Simulation summary

formula	theory	result
Nb2O5(001) with a Pt2Si(100) overlayer	r2SCAN+rVV10	shortest nearest-neighbour distance across the interface 1.70 Å; interface dipole 0.19 eV
Pm-3m LaB6(111) on P-3m1 CaMg2As2(0001)	r2SCAN+rVV10	shortest nearest-neighbour distance across the interface 2.34 Å; interface dipole 0.77 eV
C2/c Pd5B2(100) on Pmc21 AlInN2(010) [wurtzite (10-10)]	r2SCAN+rVV10	shortest nearest-neighbour distance across the interface 1.38 Å; interface dipole 0.42 eV
SnSe2(0001) with a Zr5Si3(0001) overlayer	r2SCAN+rVV10	shortest nearest-neighbour distance across the interface 2.57 Å; interface dipole -2.66 eV
Rb2S3(010) with a Ti2AlN(0001) overlayer	r2SCAN+rVV10	shortest nearest-neighbour distance across the interface 2.38 Å; interface dipole 1.37 eV
Fd-3m MgCu2(110) on I-42d AgGaTe2(101)	r2SCAN+rVV10	shortest nearest-neighbour distance across the interface 2.50 Å; interface dipole -0.26 eV
BeO(10-10) with an ErSb(100) overlayer	r2SCAN+rVV10	shortest nearest-neighbour distance across the interface 2.35 Å; interface dipole 0.62 eV
LaOCl(001) with a PdSb2(100) overlayer	r2SCAN+rVV10	shortest nearest-neighbour distance across the interface 3.13 Å; interface dipole 0.02 eV
MgS(100) with a Hf3AlN(001) overlayer	r2SCAN+rVV10	shortest nearest-neighbour distance across the interface 2.34 Å; interface dipole 1.02 eV
KLaO2(10-14) with a PrCd(110) overlayer	r2SCAN+rVV10	shortest nearest-neighbour distance across the interface 2.40 Å; interface dipole 2.98 eV
YOF(0001) with a HfH2(101) overlayer	r2SCAN+rVV10	shortest nearest-neighbour distance across the interface 2.29 Å; interface dipole 1.10 eV
Cmcm ZrSi2(010) on Fm-3m LiF(100)	r2SCAN+rVV10	shortest nearest-neighbour distance across the interface 2.42 Å
InGaAs2(100) [zincblende (110)] with a Ti(0001) overlayer	r2SCAN+rVV10	shortest nearest-neighbour distance across the interface 2.44 Å; interface dipole 0.22 eV
BaMg2P2(0001) with a Hf2Te(001) overlayer	r2SCAN+rVV10	shortest nearest-neighbour distance across the interface 2.64 Å; interface dipole 0.42 eV
Cmcm Pd3Te2(010) on I-42d CaGeN2(001)	r2SCAN+rVV10	shortest nearest-neighbour distance across the interface 2.08 Å; interface dipole 0.71 eV
ZnSnAs2(100) with a cubic CdS(100) overlayer, lattice match 2	r2SCAN+rVV10	smallest atom-to-atom distance between the two slabs 2.36 Å